DFT results

β-Si<sub>3</sub>N<sub>4</sub>(0001) slab with 6.0 NH<sub>2</sub> and 6.0 NH surface sites per nm², reaction Ta-N-H* + AlMe3 → Ta-N-AlMe2* + CH4 (next cycle's ligand exchange; following N-H* + TaCl5 → N-TaCl4* + HCl and then N-TaCl4* + NH3 → N-TaCl3(NH2)* + HCl and then N-TaCl3(NH2)* + NH3 → N-TaCl2(NH2)2* + HCl and then N-TaCl2(NH2)2* + NH3 → N-TaCl(NH2)3* + HCl and then N-TaCl(NH2)3* + NH3 → N-Ta(NH2)4* + HCl; the grafted Ta is bonded to one NH of the surface), lateral cell size 1.50 nm² by HSE06-D3(BJ)//r²SCAN+rVV10 -> calculated pre-reaction bandgap of the thin slab with surface states included 4.10 eV, pre-reaction HOMO level of the slab relative to E<sub>vac</sub> -4.96 eV, energy of the slab's lowest unoccupied state relative to the vacuum level before reaction -0.86 eV, calculated thin-slab E<sub>g</sub> including surface states after reaction and desorption of any gaseous byproduct 4.22 eV, vacuum-referenced highest occupied level of the reacted slab once any volatile product has desorbed -5.79 eV, lowest unoccupied eigenvalue of the final-state slab (E<sub>vac</sub> = 0, any gas-phase product removed) -1.57 eV
H/Ge(111) at a coverage of one H on every top-layer Ge atom, etch step (*Ge)SiH2F + HF(g) → *GeH + SiH2F2(g) (HF breaking the last Si-Ge back bond), 1.25 nm² slab model by HSE06-D3(BJ)//r²SCAN+rVV10 (remark: its k-points omit Γ, so the gap may be too wide) -> calculated pre-reaction bandgap of the thin slab with surface states 1.82 eV, E<sub>HOMO</sub> (slab, before reaction, vs. vacuum) -4.96 eV, slab LUMO energy vs. vacuum before the reaction step -3.14 eV, calculated electronic gap of the thin slab model at the TS geometry, counting surface states 1.83 eV, calculated E<sub>g</sub> (thin slab with surface states, after the step, any gaseous product desorbed) 1.82 eV, vacuum-referenced energy of the slab's highest occupied state after reaction and desorption of any volatile product -4.87 eV
Cl/Si<sub>0.5</sub>Ge<sub>0.5</sub>(100)-(2×1) at a coverage of one Cl on each dimer atom, etch step (*GeCl)(*Si)2SiCl + Cl2(g) → (*Si)2SiCl2 + *GeCl2 (Cl2 breaking the Si-Ge dimer bond), initial coordination shell of Si: Cl at 2.05 Å, two Si at 2.34 and 2.36 Å, Ge at 2.47 Å, rupture of the 2.47 Å bond, supercell area 1.22 nm² by HSE06-D3(BJ)//r²SCAN+rVV10 (remark: a state is metallic, and so sensitive to the k-mesh; its electronic state is in doubt; its k-points omit Γ, so the gap may be too wide; one random arrangement of the alloy) -> calculated electronic gap of the thin slab model at the TS geometry, counting surface states 0.00 eV
Si(100)-(2×1), with one Cl on each dimer atom, etch step (*O)2(*SiCl)SiCl + Cl2(g) → (*O)2SiCl2 + *SiCl2 (Cl2 breaking the Si-Si dimer bond; O inserted in two of its back bonds), 1.18 nm² cell by HSE06-D3(BJ)//r²SCAN+rVV10 (remark: its k-points omit Γ, so the gap may be too wide) -> calculated pre-reaction bandgap of the thin slab with surface states 2.07 eV, E<sub>HOMO</sub> (slab, before reaction, vs. vacuum) -6.54 eV, slab LUMO energy vs. vacuum before the reaction step -4.48 eV, calculated electronic gap of the thin slab model at the TS geometry, counting surface states 1.72 eV, calculated thin-slab band gap including surface states with the products adsorbed 2.09 eV
fluorinated m-ZrO<sub>2</sub>(-111) with F density 18.0 nm⁻², etch step *ZrF4 + HCl(g) → *ZrF4-Cl + H (on 1 O), where Cl is shared with Zr (HCl splitting its H-Cl bond), one Zr whose initial neighbour distances are O 1.97, O 1.99, O 2.24, F 2.02, F 2.07, F 2.16, F 2.36 Å, in a 1.33 nm² cell by HSE06-D3(BJ)//r²SCAN+rVV10 (remark: the saddle may be that of another motion; the surface is metastable, as it has a lower form) -> calculated electronic gap of the thin slab model at the TS geometry, counting surface states 4.61 eV
α-cristobalite SiO2(101) with 4.9 single silanols per nm², reaction O-Pd(acac)* + N2H4 → O-Pd(NHNH2)* + Hacac (co-reactant's ligand exchange; following O-H* + Pd(acac)2 → O-Pd(acac)* + Hacac; the grafted Pd is bonded to one O and one OH of the surface), 1.63 nm² cell by HSE06-D3(BJ)//r²SCAN+rVV10 -> calculated pre-reaction bandgap of the thin slab with surface states included 4.13 eV, pre-reaction HOMO level of the slab relative to E<sub>vac</sub> -6.67 eV, energy of the slab's lowest unoccupied state relative to the vacuum level before reaction -2.54 eV, calculated E<sub>gap</sub> (thin slab, incl. surface states, TS) 3.58 eV
4H-SiC(0001) slab whose top-layer Si atoms are each capped with a single H, etch step (*C)2SiH2 + H(g) → (*C)SiH3 + *C• (H• breaking the Si-C back bond, from the Si side; once the site has reacted with 1 H2), 0.98 nm² slab model by HSE06-D3(BJ)//r²SCAN+rVV10 (remark: on the hexagonally stacked one of this polytype's two terraces) -> calculated thin-slab band gap including surface states with the products adsorbed 2.31 eV
hydroxylated Al<sub>2</sub>O<sub>3</sub>(0001) of the α phase, with 15.3 bridging OH groups per nm², reaction O-H* + Pt(MeCp)Me3 → O-Pt(MeCp)Me2* + CH4 (first ligand exchange), lateral cell size 1.37 nm² by HSE06-D3(BJ)//r²SCAN+rVV10 -> calculated pre-reaction bandgap of the thin slab with surface states included 5.60 eV, pre-reaction HOMO level of the slab relative to E<sub>vac</sub> -6.36 eV, energy of the slab's lowest unoccupied state relative to the vacuum level before reaction -0.76 eV, calculated thin-slab E<sub>g</sub> including surface states after reaction and desorption of any gaseous byproduct 4.13 eV, vacuum-referenced highest occupied level of the reacted slab once any volatile product has desorbed -5.78 eV, lowest unoccupied eigenvalue of the final-state slab (E<sub>vac</sub> = 0, any gas-phase product removed) -1.65 eV
(-111) surface of monoclinic HfO<sub>2</sub>, hydroxylated with 2.3 terminal and 2.3 bridging OH per nm², reaction O-H* + SnCl4 → O-SnCl3* + HCl (first ligand exchange), lateral cell size 1.31 nm² by HSE06-D3(BJ)//r²SCAN+rVV10 -> calculated pre-reaction bandgap of the thin slab with surface states included 5.93 eV, pre-reaction HOMO level of the slab relative to E<sub>vac</sub> -7.75 eV, energy of the slab's lowest unoccupied state relative to the vacuum level before reaction -1.82 eV, calculated thin-slab E<sub>g</sub> including surface states after reaction and desorption of any gaseous byproduct 5.04 eV, vacuum-referenced highest occupied level of the reacted slab once any volatile product has desorbed -8.35 eV, lowest unoccupied eigenvalue of the final-state slab (E<sub>vac</sub> = 0, any gas-phase product removed) -3.30 eV
clean AlN(10-10), etch step *AlCl + Cl2(g) → *AlCl-Cl + Cl (on 1 Al), where Cl is shared with Al (Cl2 splitting its Cl-Cl bond; once the site has reacted with 1 Cl2), 0.93 nm² slab model by HSE06-D3(BJ)//r²SCAN+rVV10 (remark: its electronic state is in doubt; the product is barely a minimum) -> calculated thin-slab band gap including surface states with the products adsorbed 1.12 eV
clean Si(001)-2×1, strained by −1.5% in its plane, neutral As atom on Si's site, 2.29 nm² cell by HSE06-D3(BJ)//r²SCAN+rVV10 (remark: a carrier lies partly on the slab's underside; its electronic state is in doubt; its k-points omit Γ, so the gap may be too wide) -> calculated E<sub>g</sub>,slab (with surface states) for As in the sixth layer 0.20 eV, highest occupied level of the slab (with As in the sixth atomic layer, relative to vacuum) -4.70 eV, lowest unoccupied level of the slab (with As in the sixth atomic layer, relative to vacuum) -4.51 eV, calculated gap of the thin slab with its surface states (with As in the ninth atomic layer) 0.18 eV, highest occupied level of the slab (with As in the ninth atomic layer, relative to vacuum) -4.70 eV, lowest unoccupied level of the slab (with As in the ninth atomic layer, relative to vacuum) -4.52 eV
amorphous InGaZnO4 with 6.9 OH per nm², reaction O-SiMe2(NMe2)* + H2O → O-SiMe2(OH)* + HNMe2 (co-reactant's ligand exchange; following O-H* + SiMe2(NMe2)2 → O-SiMe2(NMe2)* + HNMe2; the grafted Si is bonded to one O of the surface), 1.16 nm² cell by HSE06-D3(BJ)//r²SCAN+rVV10 (remark: one patch of a glass that a learned potential made) -> calculated pre-reaction bandgap of the thin slab with surface states included 2.98 eV, pre-reaction HOMO level of the slab relative to E<sub>vac</sub> -6.32 eV, energy of the slab's lowest unoccupied state relative to the vacuum level before reaction -3.35 eV, calculated thin-slab E<sub>g</sub> including surface states after reaction and desorption of any gaseous byproduct 2.93 eV, vacuum-referenced highest occupied level of the reacted slab once any volatile product has desorbed -6.83 eV, lowest unoccupied eigenvalue of the final-state slab (E<sub>vac</sub> = 0, any gas-phase product removed) -3.90 eV